Computed values

formula, symmetry, system, theory, remark, result
amorphous InGaZnO4 with 6.9 OH groups/nm², -, "Al atom (in CH4AlO; bonded to O and C, and to 2 O of the surface) of the adsorbed product of the step O-AlMe2* + H2O → O-AlMe(OH)* + CH4 (earlier: AlMe3 monomer binds at O-H and loses Me as CH4), coverage = 0.86/nm2", r2SCAN on r2SCAN+rVV10 geometries, "one small patch, and a learned potential made the glass; the surface is metastable, as it has a lower form; the product may have lower forms", "atoms-in-molecules (AIM) charge on Al in the ground state 2.42 e; QTAIM charge of Al in the presence of the core hole, including the hole's charge 2.75 e; number of electrons gained by the adsorbate on core-hole formation from Bader analysis, which overestimates the charge transfer 0.27"
Σ21 (111) twist grain boundary in fcc Al, -, -, r2SCAN meta-GGA, this method missed its lab check, grain boundary formation energy 0.324 J/m²; ΔV/A 0.17 Å
CH3N(C)CHCN(CH)CH3* dissociation to CH3N(C)CHCN(C)CH3* + H* at the (0001) surface of cobalt, -, -, optB88-vdW//rev-vdW-DF2, not checked against measurements, "surface reaction energy ΔE, each adsorbate in its own cell -0.29 eV"
zirconium oxide (ZrO2), No. 137, W at the Zr position, HSE06 hybrid DFT, -, "ZPL (h⁺ capture at q = +1) 3.50 eV; Franck–Condon shift for hole capture at charge +1 1.18 eV; ⟨ħω⟩ (h⁺ capture, initial q = +1) 75 meV; lower bound to the Huang-Rhys S factor for hole capture at a centre in charge state +1 15.9; classical barrier height E_b for nonradiative h⁺ capture at q = +1 1.13 eV; emission maximum assuming radiative hole capture by a center of charge +1 2.31 eV"
gaseous SiHClI2⁻, -, "doublet, anion of: chlorodiiodosilane", ωB97X-D3(BJ), -, ZPVE 0.304 eV; lowest harmonic wavenumber ν̃_min 62 cm-1; highest harmonic frequency ω_max 2180 cm-1
gas-phase ion-pair formation e⁻ + Mo(acac)2 → Mo(acac)⁺ + acac⁻ + e⁻, -, acac: acetylacetonato, B2GP-PLYP-D3(BJ)//ωB97X-D3(BJ), not checked against measurements, thermochemical threshold E_th(0 K) 8.19 eV
surface reaction HCOOH_ads → HCO_ads + OH_ads on Ir(111) with a F precoverage of 11.6 × 10¹⁴ atoms/cm², -, surface cell area 1.03 nm², harmonic transition-state theory on rev-vdW-DF2, this method missed its lab check on clean surfaces' barriers; any barrier to entering the layer is left out, decadic logarithm of the reactive sticking coefficient at 300 °C in the absence of blocking by the layer 0.0
N-terminated ε-TaN(10-11) covered with atomic tantalum, -, surface cell area 1.12 nm², rev-vdW-DF2, not checked against measurements; lies above a mixture of thinner and denser layers in rev-vdW-DF2, "average formation energy per adsorbate at a coverage of 3.6 nm⁻², relative to bulk Ta 0.94 eV; average formation energy per adsorbate at a coverage of 5.4 nm⁻², relative to bulk Ta 0.86 eV; average formation energy per adsorbate at a coverage of 7.1 nm⁻², relative to bulk Ta 0.78 eV; average formation energy per adsorbate at a coverage of 8.9 nm⁻², relative to bulk Ta 0.69 eV; average formation energy per adsorbate at a coverage of 10.7 nm⁻², relative to bulk Ta 0.60 eV; average formation energy per adsorbate at a coverage of 12.5 nm⁻², relative to bulk Ta 0.54 eV"
the aqueous equilibrium [WO2(C6H4O2)(OH)(H2O)]⁻ ⇌ [WO3(C6H4O2)(H2O)]²⁻ + H⁺, -, "ligand, in any protonation state: catecholate", LC-ωPBE-D3(BJ)/SMD//B3LYP-D4 with no outer waters and a literature proton hydration energy, the same calculation in ωB97M-V/SMD missed its lab check; the method's mean absolute error on like measurements is 4.1 log units, acidity constant pK_a at 25 °C 13.1
isolated system of one neutral tin atom and one neutral thallium atom, -, "lowest electronic state obtained, classical binary collision, repulsive part of the potential only, energy in the centre-of-mass frame", scalar-relativistic CCSD(T), not checked against measurements, transport cross-section σ_tr at E = 100 eV 5.88 Å²; transport cross-section σ_tr at E = 300 eV 3.92 Å²
the reaction CF* → C* + F* on Rh(111), -, -, r2SCAN+rVV10//rev-vdW-DF2, not checked against measurements; the slab's lower magnetic state isn't used, "surface reaction energy ΔE, each adsorbate in its own cell 0.21 eV"
wurtzite AlN with Zn on 16.7% of the cation sites and Hf on 16.7% of the cation sites, -, "(0001) film at +2% biaxial strain, one quasi-random Al32Zn8Hf8N48 cell", DFT (PBEsol), the same calculation in r2SCAN+rVV10 missed its lab check, "high-frequency dielectric constant perpendicular to the c axis 5.57; ε_∞,∥ 5.87"
aqueous [HfCl2(H2O)5]²⁺ ion, -, "pentagonal-bipyramidal geometry, singlet state", ωB97M-V/SMD//B3LYP-D4 with 12 explicit outer waters, -, total charge on the outer waters from IAO population analysis 0.81 e
Pca2_1 HfO2:Zr (75% of cation sites) with the dopants placed in successive adjacent cation planes perpendicular to the polar phase's c axis, -, "unstressed, Zr24Hf8O64 simulation cell, uniform polarization switching through a tetragonal intermediate structure", r2SCAN+rVV10, not checked against measurements, ΔE_sw (switching barrier) 51.1 meV per formula unit; energy difference between the reversed and initial states at fixed dopant positions 0.0 meV per formula unit; P_sp (half the switching charge along c) 53.7 μC/cm²
reaction RuCp2* → Ru(Cp)* + (Cp)* on Ru/Si-terminated CsCl-type RuSi(110), -, -, harmonic transition-state theory on RPBE//rev-vdW-DF2, the saddle is mainly another motion than the bond's breaking, "log10 of the site-normalized backward rate constant in s⁻¹ at unit coverages, 300 °C -9.0; log10 of the probability of reaction per surface impingement from the gas at 300 °C -29.6"
reaction CH3C(O)CHCCHC* + O* → CH2C(O)CHCCHC* + OH* on the Ru(0001) surface, -, -, RPBE//rev-vdW-DF2, "the barrier may be too low, as DFT didn't follow the whole path", "E_TS − E_IS, with the reactants adsorbed separately as the initial state 1.53 eV"